Simulation summary

Zn3CdS2Se2 (R3m) by r2SCAN meta-GGA => lowest Γ-point phonon frequency excluding acoustic modes (imaginary reported as negative) 35.42 cm^-1
La3Y3Zn3AlSn2 (Imm2), on the lattice of La3Y3Zn3AlGa2 by GGA-PBEsol => lowest Γ-point phonon frequency excluding acoustic modes (imaginary reported as negative) 33.47 cm^-1
Hg3Se2Te (Pmm2) by GGA-PBEsol (remark: metallic, and in good metals electrons carry most of the heat; the lattice part leaves out scattering by electrons, so may be too high) => lowest Γ-point phonon frequency excluding acoustic modes (imaginary reported as negative) 16.72 cm^-1, average lattice thermal conductivity at room temperature 0.676 W m-1 K-1, isotopically pure lattice thermal conductivity κ_pure at room temperature, averaged over x, y and z 0.677 W m-1 K-1
Heusler ScPd2In (Fm-3m) by HSE06 hybrid DFT => lowest Γ-point phonon frequency excluding acoustic modes (imaginary reported as negative) 90.34 cm^-1
Ca2N2F (C2/c) by PET-MAD-S 1.6 (machine-learned potential) => lowest Γ-point phonon frequency excluding acoustic modes (imaginary reported as negative) 149.3 cm^-1
Hf5AlN4 (I4/m), at 6 GPa by PET-MAD-S 1.6 (machine-learned potential) => lowest Γ-point phonon frequency excluding acoustic modes (imaginary reported as negative) 65.57 cm^-1
BiLuRa2O6 (Fm-3m) by GGA-PBEsol => lowest Γ-point phonon frequency excluding acoustic modes (imaginary reported as negative) 45.84 cm^-1, average ε∞ 5.325, n∞ (orientational average) 2.308, signed birefringence (nε − nω) 0.000
CaSiSeO6 (P312), lattice parameters set to CaGeSeO6 values by SevenNet-0 (machine-learned potential) => lowest Γ-point phonon frequency excluding acoustic modes (imaginary reported as negative) 159.7 cm^-1
MgCa3PNI2 (Pm) by GGA-PBEsol => lowest Γ-point phonon frequency excluding acoustic modes (imaginary reported as negative) 55.41 cm^-1, average ε∞ 6.282, n∞ (orientational average) 2.506
GaMnInF6 (P312), biaxial ε∥ = +3%, (0001) plane by r2SCAN meta-GGA => lowest Γ-point phonon frequency excluding acoustic modes (imaginary reported as negative) 51.63 cm^-1
Au2PdNiSb8 (I4/mmm) by GGA-PBEsol => lowest Γ-point phonon frequency excluding acoustic modes (imaginary reported as negative) 53.05 cm^-1
AuCsSe3 (C2/c), shear strain of +2.4% between the [001] and [010] directions by GGA-PBEsol => lowest Γ-point phonon frequency excluding acoustic modes (imaginary reported as negative) 22.48 cm^-1
Ti3N4 (Pnma) by GGA-PBEsol (remark: doubtful: differences from other cells or methods may come from unequal k-meshes, smearings or other settings) => lowest Γ-point phonon frequency excluding acoustic modes (imaginary reported as negative) 38.44 cm^-1
Rb2ZnGeSe4 (I-42m), -3% biaxial strain in the (100) plane, other dimensions held by r2SCAN meta-GGA => lowest Γ-point phonon frequency excluding acoustic modes (imaginary reported as negative) 54.34 cm^-1, average ε∞ 5.111, n∞ (orientational average) 2.261
BaSb2Al2O7 (R32), ε_[11-20] = +1.2%, uniaxial by r2SCAN meta-GGA => lowest Γ-point phonon frequency excluding acoustic modes (imaginary reported as negative) 48.83 cm^-1, average ε∞ 3.250, n∞ (orientational average) 1.803
AlIn3NAs3 (Cm) by r2SCAN meta-GGA => lowest Γ-point phonon frequency excluding acoustic modes (imaginary reported as negative) -28.88 cm^-1